trigonal ordered In₀.₂₅Ga₀.₂₅Al₀.₅N in P3m1, no. 156 (-1% uniaxial strain along [1-100]) was studied in HSE06@PBE, where its computed band gap equals 2.4 eV. Within HSE06@PBE, hexagonal SiP₂O₇ in P6₃/m, no. 176 (+3% biaxial strain in the (0001) plane, other dimensions held) is found to have a computed band gap of 7.7 eV. Within HSE06, β-NaS in P63/mmc (-0.5% uniaxial strain along [0001]) is found to have a computed band gap of 2.4 eV. Within PBE, rhombohedral C₂Si₅ in R3m, no. 160 is found to have a computed band gap of 0.0 eV.